DFT results

trigonal Fr2KI3 (space group P-3m1, No. 164) was studied in PET-MAD-S 1.6 (machine-learned potential), where its formation enthalpy equals -1.80 eV per atom. Within HISS, Nb2Cr3Si (space group P63/mmc) is found to have a density of states within about 0.4 eV of the Fermi energy of 0.275 states/eV per atom. The (001) surface of GdP5 (space group P21/m) (5.2 Å film) was studied in DFT-r2SCAN (remark: doubtful: the cells may differ in a second way, such as a distortion that only some of them made, so their differences needn't come from the stated change), where its E_vac − E_F equals 4.81 eV. Within DFT-HSE06, a thin (11-20)-oriented layer of gadolinium diboride (GdB2) (≈8 Å thick, Gd → Sc substitution at the outermost Gd sites) is found to have a density of states within about 0.2 eV of the Fermi energy of 0.247 states/eV per atom, a DOS spin polarization near E_F of -34.99 % and a highest spin magnetic moment among all atomic sites of 7.110 μ_B. Within DFT-PBEsol, Mg substituting for In in Ca2Zn2In (space group P4/mbm) (1 in 6) is found to have a substitution energy E_sub of 0.57 eV. Within DFT-r2SCAN, a gallium substitutional on aluminum (Ga_Al) in cubic TiRuRhAl (space group F-43m, No. 216) (1 out of 8) is found to have a density of states within about 0.4 eV of the Fermi energy of 0.130 states/eV per atom. rhombohedral SrMgPdAg (space group R3m, No. 160) was studied in DFT-HSE06, where its density of states within about 0.2 eV of the Fermi energy equals 0.342 states/eV per atom and its mean Fermi velocity ⟨v_F⟩ equals 8.708 10⁵ m/s. Na2MgAlF7 (space group Imma) was studied in GW (G0W0@r²SCAN), where its calculated largest spacing between adjacent energy levels near the Fermi level equals 11.62 eV and its calculated HOMO-LUMO energy gap ΔE_HL equals 11.62 eV.